{"compound": "bare amorphous InGaZnO4", "system": "N atom (in C8H24N4Ta; bonded to 2 C and Ta, and to Ga of the surface) of the adsorbed product of the step Ta(NMe2)5 → Ta(NMe2)4* + NMe2*, coverage 0.86 per nm²", "method": "r2SCAN ΔSCF on r2SCAN+rVV10 geometries", "remark": "not checked against measurements; one small patch, and a learned potential made the glass; the product may have lower forms", "core-level N 1s binding-energy shift (relative to N bonded to 2 C and Ta in gaseous Ta(NMe2)5, the mean over its unlike such atoms) [eV]": 1.47, "initial-state part of the N 1s shift (relative to N bonded to 2 C and Ta in gaseous Ta(NMe2)5, the mean over its unlike such atoms) [eV]": 2.45, "final-state (screening) part of the N 1s shift (relative to N bonded to 2 C and Ta in gaseous Ta(NMe2)5, the mean over its unlike such atoms) [eV]": -0.98}
{"compound": "SiMe3Cl adsorbed on α-cristobalite SiO2(101) with 4.9 F per nm²", "system": "non-dissociative adsorption, θ = 0.61 nm⁻²", "method": "r2SCAN+rVV10", "remark": "not checked against measurements", "adsorption energy (negative if bound) [eV]": -0.45}
{"compound": "clean ruthenium (0001) surface", "system": "reaction RuO4 → RuO3* + O* at a full inhibitor layer of bis(dimethylamino)dimethylsilane (bound by SiMe2(NMe2)2 → SiC6H17N2* + ½ H2; 1.9 per nm²), lateral cell area 1.57 nm², under 10 Pa of gas", "method": "transition-state theory on optB88-vdW//r2SCAN+rVV10", "remark": "not checked against measurements; from a constrained structure, not a true saddle; other bonds change too; the inhibitors move aside, over an unknown barrier; with estimated vibrations", "log10 of the reverse rate constant in s⁻¹ (250 °C)": -0.9}